- KLaRu2O6 (P4/mmm): PBE density of states within about 0.2 eV of the Fermi level 0.700 states/eV per atom, spin polarisation near the Fermi level 11.79 %, largest spin moment on one atom 0.326 μB
- monoclinic MnBi<sub>2</sub>SnO<sub>6</sub> (Cm, monoclinic): r2SCAN density of states within about 0.2 eV of the Fermi level 0.084 states/eV per atom, spin polarisation near the Fermi level 26.25 %, largest spin moment on one atom 3.939 μB
- Zr2AgCuSi4 (P-4m2): PBE density of states within about 0.2 eV of the Fermi level 0.397 states/eV per atom
- C15 lanthanum dialuminide, at 4.5 GPa: PBEsol density of states within about 0.2 eV of the Fermi level 0.598 states/eV per atom
- monoclinic WGeTi (C2/m, monoclinic): r2SCAN+SOC density of states within about 0.2 eV of the Fermi level 0.342 states/eV per atom
- orthorhombic Pt<sub>3</sub>Cu (Cmmm, orthorhombic): revPBE density of states within about 0.2 eV of the Fermi level 0.820 states/eV per atom
- tetragonal FeCoPt<sub>2</sub> (P4/mmm, tetragonal): r2SCAN density of states within about 0.2 eV of the Fermi level 0.627 states/eV per atom, mean Fermi velocity 4.713 10⁵ m/s, spin polarisation near the Fermi level -53.63 %, largest spin moment on one atom 3.210 μB
- RuCoAl2 (P4/mmm), on the lattice of RuRhAl2: LDA density of states within about 0.2 eV of the Fermi level 0.628 states/eV per atom, mean Fermi velocity 3.892 10⁵ m/s, largest spin moment on one atom 0.000 μB
- rhombohedral Co<sub>3</sub>Sn<sub>2</sub> (R-3m, rhombohedral), +1.5% biaxial strain in the (0001) plane: PBE density of states within about 0.2 eV of the Fermi level 1.100 states/eV per atom, spin polarisation near the Fermi level -44.39 %, largest spin moment on one atom 0.485 μB
- hexagonal BiNbSe<sub>4</sub> (P-6m2, hexagonal): LDA (VWN) density of states within about 0.2 eV of the Fermi level 0.853 states/eV per atom
- monoclinic TiW<sub>4</sub> (C2/m, monoclinic): WC density of states within about 0.2 eV of the Fermi level 0.611 states/eV per atom
- rhombohedral ReSSe (R3m, rhombohedral): LDA density of states within about 0.2 eV of the Fermi level 0.661 states/eV per atom, mean Fermi velocity 3.624 10⁵ m/s